Simulation summary

Ga2HfSe2S2 (space group R3m) was studied in r2SCAN meta-GGA, where its rigidity modulus equals 17 GPa and its Young's modulus equals 42 GPa.
cubic Ta$_3$CoGe$_2$C (space group Fd-3m) was studied in r2SCAN meta-GGA, where its ΔE$_f$ equals -0.42 eV atom⁻¹.
monoclinic Cd$_2$Be$_2$TeSe$_3$ (space group C2) was studied in r2SCAN+rVV10, where its magnetization M equals 0.00 Bohr magnetons per atom.
rhombohedral Al$_4$V$_7$O$_{16}$(0001) surface (space group R-3m) was studied in r2SCAN meta-GGA, where its γ$_{surf}$ equals 1.19 J m⁻².
Within DFT (PBEsol), tetragonal TlLa$_2$O$_2$ (space group I4/mmm) is found to have a density of 7.47 g/cm^3, an E$_{hull}$ (compound itself excluded from the hull) of 13 meV atom⁻¹ and a DOS(E$_F$) of 0.25 per eV per atom.
rhombohedral Sr$_2$Al$_2$Ge$_2$Te (space group R-3m) was studied in r2SCAN meta-GGA, where its ΔE$_f$ equals -0.89 eV atom⁻¹.
Within r2SCAN+D4, monoclinic In$_2$Se$_7$ (space group P2$_1$/c) is found to have a calculated band gap of 1.02 eV.
Be(Al) in monoclinic CsRbTlAlS₄ (space group C2/c) was studied in the study of a defect (r2SCAN, against HSE06's band edges), where its dopant formation energy at mid-gap equals 0.75 eV.
rhombohedral PuBN$_2$ (space group R-3c) was studied in r2SCAN meta-GGA, where its density equals 9.85 g/cm^3 and its cohesion energy equals 6.17 eV atom⁻¹.
Within DFT (PBEsol), rhombohedral Zn$_3$Re$_4$Si$_5$O$_6$N$_{10}$(11-20) surface (space group R3m) is found to have an ionisation energy of 5.30 eV.
Within r2SCAN meta-GGA, bromellite (BeO) is found to have a ΔE$_f$ of -2.98 eV atom⁻¹. As measured, it has a formation enthalpy of -608 kJ/mol (298 K).
triclinic TiGeF$_6$ (space group P1) was studied in HSE06 hybrid DFT, where its calculated direct band gap equals 4.77 eV and its calculated band gap with SOC equals 4.76 eV.
Within r2SCAN+rVV10, cubic KWO$_3$(210) surface (space group Pn-3) (remark: perhaps lowered by a distortion) is found to have a γ$_{surf}$ of 1.00 J m⁻².
monoclinic RhGeTe(100) surface (space group P2$_1$/c) was studied in r2SCAN+rVV10, where its ionisation energy equals 5.19 eV.
rhombohedral Ca$_4$RuO$_6$(11-20) surface (space group R-3c) (slab: large) was studied in the study of adsorption in HSE06+D4 (starting from r2SCAN's structures), where its HSE06+D4 adsorption energy of hydrogen equals -0.77 eV.
cubic Zr$_6$Ni$_7$Ga$_{16}$ (space group Fm-3m) was studied in r2SCAN meta-GGA, where its ΔE$_f$ equals -0.51 eV atom⁻¹.
Within r2SCAN meta-GGA, monoclinic BaNbReO$_7$ (space group P2$_1$) is found to have a magnetization M of 0.00 Bohr magnetons per atom.
monoclinic Pt$_2$AlGe(10-1) surface (space group P2$_1$/c) was studied in DFT (PBEsol), where its workfunction equals 4.38 eV.
Within r2SCAN+rVV10, Mg2Ti7C7O2 (space group I4/mmm) is found to have a magnetization M of 0.00 Bohr magnetons per atom.
Within r2SCAN meta-GGA, triclinic Gd$_2$Ge$_2$O$_7$ (space group P1) is found to have a bulk modulus of 121 GPa.
monoclinic LuSiO$_2$(BO$_3$) (space group P2$_1$/c) was studied in r2SCAN meta-GGA, where its bulk modulus equals 58 GPa.
W3TeS5 (space group P321) was studied in r2SCAN meta-GGA, where its electronic part of the relative permittivity at the r²SCAN level equals 11.26.
monoclinic As$_4$S$_4$(110) surface (space group C2/c) was studied in r2SCAN+rVV10, where its ionisation energy equals 5.75 eV.
The (010) surface of Ta3Co3GaSiAs (space group P212121) (no spin) was studied in r2SCAN meta-GGA, where its workfunction equals 4.68 eV.
monoclinic KSn$_2$I$_4$Br(110) surface (space group P2$_1$/c) was studied in r2SCAN meta-GGA, where its γ$_{surf}$ equals 0.10 J m⁻².
Within r2SCAN meta-GGA, a neutral $\mathrm{V_{N}}$ center in orthorhombic Ba$_3$B$_2$N$_4$ (space group P2$_1$2$_1$2$_1$) (N-rich) is found to have a formation energy of 3.45 eV.
Within r2SCAN meta-GGA, CaBe2SiO5 (space group P31c) is found to have a ΔE$_f$ of -2.94 eV atom⁻¹.
orthorhombic Y$_2$AlSi$_2$ (space group Immm) was studied in r2SCAN meta-GGA, where its rigidity modulus equals 63 GPa and its Young's modulus equals 155 GPa.
Within r2SCAN meta-GGA, hexagonal Ba$_8$Au$_9$Bi$_9$ (space group P6$_3$mc) is found to have a magnetization M of 0.00 Bohr magnetons per atom.
tetragonal Al$_2$SF$_4$ (space group P4$_2$/n) was studied in r2SCAN meta-GGA, where its bulk modulus equals 91 GPa.
Within r2SCAN meta-GGA, orthorhombic Cu$_4$Al$_3$Te$_7$ (space group Imm2) is found to have a cell volume per atom of 27.1 A^3/atom.
tetragonal Mn$_6$C$_3$Sb$_2$ (space group P4$_2$/m) was studied in r2SCAN meta-GGA, where its surface energy weighted by Wulff facet area fractions equals 0.95 J m⁻², its Wulff area fraction of the main facet family equals 53 %, its flatness of the Wulff construction equals 1, its equilibrium crystal shape (ECS) elongation equals 1.16, its Wadell sphericity of the Wulff polyhedron equals 0.90 and its formation energy E$_f$ of 5 nm NPs equals 0.070 eV atom⁻¹.